Simulation summary

- α-quartz-type FePO4 (P3121): r2SCAN+U computed minimum direct band gap 3.00 eV
- Zr9C (P6322): DFT (r2SCAN) magnetization M 0.00 μ_B/atom
- Ca2MgBe6Al3P9 (P63): diffusion Monte Carlo on cohesion (with LDA's fixed nodes, against r2SCAN) DMC correction to E_coh -0.23 eV/atom
- ScFeSi (Pnma): DFT (r2SCAN) density 4.64 g/cm³, energy relative to the most stable decomposition products -5 meV per atom, energy of cohesion 5.06 eV/atom, electronic DOS g(EF) 0.41 per eV per atom
- Li12MnO7 (C2): r2SCAN+U spin-spiral energy gain over the lowest collinear state 0.0 meV per magnetic atom, spin-spiral turn angle between the closest neighbors that turn, measured from collinear alignment 0.00 deg, spin-spiral rotation angle per unit length 0 ° per nm
- GaSi5 (Imm2): DFT (r2SCAN) density 2.81 g/cm³, energy relative to the most stable decomposition products 103 meV per atom, energy of cohesion 4.26 eV/atom, electronic DOS g(EF) 0.23 per eV per atom
- RuRe2O6 (P42/mnm), double counting: following, bands: pbesol, kelvin: 600: PBEsol+DMFT at 600 K share of the density of states projected onto magnetic ions at the poorer gap edge in dynamical mean-field theory (0 if there is no gap or a wide band sets it) 0.00 %
- Mn3Cu2 (I4/mmm), (103) surface: DFT (r2SCAN) surface formation energy 1.89 J/m²